Simulation summary

Mg3Al2Se6 in R-3m / DFT (r2SCAN) / magnetic moment per atom 0.00 μB/atom